1. NbO4Ti (#8), point defect N_{O} (site 7 of 9), N doping level: 4.17%: r²SCAN+SOC (remark: doubtful: the result may have an error that comes from the set-up or the analysis) N(E) within ~0.4 eV of E_F 0.349 states/eV per atom
2. V4InAlC2 (P-6m2), (11-20) surface, 4.4 Å film: HSEsol N(E) within ~0.2 eV of E_F 0.267 states/eV per atom